Simulation summary

## gaseous CF3CF=CHF, name: (Z)-1,2,3,3,3-pentafluoropropene
G0W0@ωB97X-D3(BJ)//ωB97X-D3(BJ) results
remark: not checked against measurements
ionization energy of occupied level 17, counted from the highest, degenerate levels grouped: 39.5 eV